Calculated properties

| formula | symmetry | case | functional | result |
|---|---|---|---|---|
| Mg3NiSi2O8 | R-3m, No. 166 | temperature: 300 | Boltzmann equation in r²SCAN+U | r2SCAN+U BTE mode-averaged phonon linewidth normalized by frequency at room temperature 0.82 %; coherence fraction κC/κL at room temperature (r2SCAN+U, BTE) 2.10 % |
| MnZr(BO3)2 | R-3, No. 148 | temperature: 300 | Boltzmann equation in r²SCAN+U | r2SCAN+U BTE mode-averaged phonon linewidth normalized by frequency at room temperature 1.65 %; coherence fraction κC/κL at room temperature (r2SCAN+U, BTE) 4.38 % |
| Tl4TiSnO6 | P21/c, No. 14 | - | Boltzmann equation in r²SCAN+U | r2SCAN+U BTE mode-averaged phonon linewidth normalized by frequency at room temperature 9.28 % |
| CsNiO2 | C2/m | temperature: 300 | Boltzmann equation in r²SCAN+U | r2SCAN+U BTE mode-averaged phonon linewidth normalized by frequency at room temperature 4.90 %; coherence fraction κC/κL at room temperature (r2SCAN+U, BTE) 4.00 % |
| MgVSiO4 | Imma, No. 74 | temperature: 300 | Boltzmann equation in r²SCAN+U | r2SCAN+U BTE mode-averaged phonon linewidth normalized by frequency at room temperature 0.80 %; coherence fraction κC/κL at room temperature (r2SCAN+U, BTE) 2.00 % |
| KFeO2 | Pbca, No. 61 | temperature: 300 | Boltzmann equation in r²SCAN+U | r2SCAN+U BTE mode-averaged phonon linewidth normalized by frequency at room temperature 9.00 % |
| Fe2OF3 | Amm2 | temperature: 300, grain: 50 | Boltzmann equation in r²SCAN+U | r2SCAN+U BTE mode-averaged phonon linewidth normalized by frequency at room temperature 3.07 %; coherence fraction κC/κL at room temperature (r2SCAN+U, BTE) 6.43 % |
| 2H-CuScO2 | - | temperature: 300 | Boltzmann equation in r²SCAN+U | r2SCAN+U BTE mode-averaged phonon linewidth normalized by frequency at room temperature 1.32 %; coherence fraction κC/κL at room temperature (r2SCAN+U, BTE) 0.84 % |
| TiTaO4 | P21/c, No. 14 | temperature: 300 | Boltzmann equation in r²SCAN+U | r2SCAN+U BTE mode-averaged phonon linewidth normalized by frequency at room temperature 2.09 %; coherence fraction κC/κL at room temperature (r2SCAN+U, BTE) 4.34 % |
| V2SiO4 | Fd-3m, No. 227 | temperature: 300 | Boltzmann equation in r²SCAN+U | r2SCAN+U BTE mode-averaged phonon linewidth normalized by frequency at room temperature 0.69 %; coherence fraction κC/κL at room temperature (r2SCAN+U, BTE) 1.65 % |
| BaSrCu12O8 | P3121, No. 152 | temperature: 300 | Boltzmann equation in r²SCAN+U | r2SCAN+U BTE mode-averaged phonon linewidth normalized by frequency at room temperature 3.39 %; coherence fraction κC/κL at room temperature (r2SCAN+U, BTE) 55.19 % |
| Nb2V4O9 | P-3c1, No. 165 | temperature: 300, grain: 50 | Boltzmann equation in r²SCAN+U | r2SCAN+U BTE mode-averaged phonon linewidth normalized by frequency at room temperature 1.81 %; coherence fraction κC/κL at room temperature (r2SCAN+U, BTE) 5.78 % |
| Mn2TiO6 | P-31m | temperature: 300 | Boltzmann equation in r²SCAN+U | r2SCAN+U BTE mode-averaged phonon linewidth normalized by frequency at room temperature 1.17 %; coherence fraction κC/κL at room temperature (r2SCAN+U, BTE) 2.41 % |
| ScMo(BO3)2 | R-3, No. 148 | temperature: 300 | Boltzmann equation in r²SCAN+U | r2SCAN+U BTE mode-averaged phonon linewidth normalized by frequency at room temperature 0.73 %; coherence fraction κC/κL at room temperature (r2SCAN+U, BTE) 1.29 % |
| ordered W0.5Mo0.5F3 | R-3, No. 148 | temperature: 300 | Boltzmann equation in r²SCAN+U+rVV10 | r2SCAN+U BTE mode-averaged phonon linewidth normalized by frequency at room temperature 3.21 %; coherence fraction κC/κL at room temperature (r2SCAN+U, BTE) 5.84 % |
| Co3Mn5O9 | P21, No. 4 | temperature: 300 | Boltzmann equation in r²SCAN+U | r2SCAN+U BTE mode-averaged phonon linewidth normalized by frequency at room temperature 2.63 %; coherence fraction κC/κL at room temperature (r2SCAN+U, BTE) 19.78 % |